According to PBEsol, the band of the bend of OH bonded to Hf and Si (mixed with the bend of OH bonded to Hf; Hf-O stretch of OH bonded to Hf; the lower in wavenumber of 2 such; 2 modes per cell) at the reacting site before the step Hf-O-H* + SiMe3(NMe2) → Hf-O-SiMe3* + HNMe2 (earlier: HfCl4 binds at O-H and loses Cl as HCl, then H2O replaces the grafted group's Cl with OH, releasing HCl (three times)) on α-cristobalite SiO2(101) with a single-silanol density of 4.9 nm⁻² (A_cell = 1.6 nm²) (remark: not checked against measurements; less sure, as it couples to atoms that were held; rough, from few k-points) has a per-cell infrared absorption intensity summed over x and y in the surface plane of 290 km/mol.